First-principles data

SrNi2Ge (space group No. 194), single-crystalline, (10-10) top surface, I ∥ [-12-10], specularity parameter p = 0 at all surfaces by r2SCAN + a Boltzmann size-effect model (remark: not checked against measurements; its bulk resistivity comes from a calculation that missed its lab check) → square-wire resistivity at 295 K (5 nm wide) 19.1 μΩ cm, square-wire resistivity at 295 K (10 nm wide) 13.3 μΩ cm, square-wire resistivity at 295 K (20 nm wide) 10.4 μΩ cm
Ti3B4 (space group Immm), averaged over orientations, single crystal with fully diffuse surfaces by PBEsol + a Boltzmann size-effect model (remark: not checked against measurements; its bulk resistivity comes from a calculation that missed its lab check) → square-wire resistivity at 295 K (5 nm wide) 47.6 μΩ cm, square-wire resistivity at 295 K (10 nm wide) 30.8 μΩ cm, square-wire resistivity at 295 K (20 nm wide) 22.2 μΩ cm, square-wire resistivity at 295 K (50 nm wide) 17.2 μΩ cm